Simulation summary

formula & system & theory & remark & result \\
\hline
NH$_2$/NH-terminated amorphous Si$_3$N$_4$ (4.3 NH$_2$/nm², 4.3 NH/nm²) & reaction N-H* + ZrCl4 → N-ZrCl3* + HCl, 1.16 nm² cell, gas at 10 Pa & transition-state theory on r²SCAN+rVV10 & this method missed its lab check on sticking probabilities; an unconfirmed saddle; its edge-sharing tetrahedra may be unusually reactive; one patch of a glass that a learned potential made; the slab has a lower form; with estimated vibrations & log10(net TOF / s⁻¹) at 150 °C, without competing reactions -1.1; log10(net TOF / s⁻¹) at 250 °C, without competing reactions 1.7; log10(net TOF / s⁻¹) at 350 °C, without competing reactions 3.4; log10(net TOF / s⁻¹) at 450 °C, without competing reactions 3.9 \\
amorphous SiO2 with 4.1 OH per nm² & reaction O-H* + TiCl4 → O-TiCl3* + HCl at a full inhibitor layer of acetic acid (bound by AcOH + OH* → C2H3O2* + H2O; 3.4 per nm²), 1.45 nm² cell, gas at 10 Pa & transition-state theory on HSE06-D3(BJ)//r²SCAN+rVV10 & not checked against measurements; one patch of a glass that a learned potential made; the slab has a lower form; with estimated vibrations & log10(net TOF / s⁻¹) at 150 °C, without competing reactions -8.0; log10(net TOF / s⁻¹) at 250 °C, without competing reactions -6.6; log10(net TOF / s⁻¹) at 350 °C, without competing reactions -5.6 \\
clean ruthenium (0001) surface & reaction [C4H10O3P]H* + RuCp2 → [C4H10O3P]Ru(C5H5)* + CpH (RuCp2 = bis(cyclopentadienyl)ruthenium) at a full inhibitor layer of butylphosphonic acid (bound by BuPO3H2 → PC4H10O3* + ½ H2; 5.7 per nm²), less one molecule per cell,, 1.57 nm² cell, gas at 10 Pa & transition-state theory on rev-vdW-DF2//r²SCAN+rVV10 & not checked against measurements; from a constrained structure, not a true saddle; the final products' energy is unknown; the reference layer relaxed to a lower form; with estimated vibrations & log10(net TOF / s⁻¹) at 150 °C, without competing reactions -35.6; log10(net TOF / s⁻¹) at 250 °C, without competing reactions -28.8; log10(net TOF / s⁻¹) at 350 °C, without competing reactions -24.2 \\
a-Al$_2$O$_3$ (7.2 OH/nm²) & reaction GeH4 → GeH3* + H*, 1.11 nm² cell, gas at 10 Pa & transition-state theory on optB88-vdW//r²SCAN+rVV10 & r2SCAN+rVV10 missed its lab check on sticking probabilities; includes a surface proton's move; one patch of a glass that a learned potential made; the product can fall back, so it assumes a further step that takes 1 s; the slab has a lower form; with estimated vibrations & log10(net TOF / s⁻¹) at 150 °C, without competing reactions -19.1; log10(net TOF / s⁻¹) at 250 °C, without competing reactions -17.7; log10(net TOF / s⁻¹) at 350 °C, without competing reactions -16.7; log10(net TOF / s⁻¹) at 450 °C, without competing reactions -16.0 \\
amorphous HfO2 with 6.7 OH per nm² & reaction OH* + Hhfac → hfac* + H2O (Hhfac = hexafluoroacetylacetone (enol)), 1.19 nm² cell, gas at 10 Pa & transition-state theory on rev-vdW-DF2//r²SCAN+rVV10 & this method missed its lab check on sticking probabilities; one patch of a glass that a learned potential made; other bonds change too; with estimated vibrations & log10(net TOF / s⁻¹) at 150 °C, without competing reactions 4.2; log10(net TOF / s⁻¹) at 250 °C, without competing reactions 2.2; log10(net TOF / s⁻¹) at 350 °C, without competing reactions 1.3; log10(net TOF / s⁻¹) at 450 °C, without competing reactions 1.2 \\